DFT results

Task: estimate the DFT (r2SCAN) result for zinc at an interstitial site in ScZrN (P$\bar{6}$m2, no. 187) (remark: with the framework broken).
Answer: binding energy of one added Zn atom -0.35 eV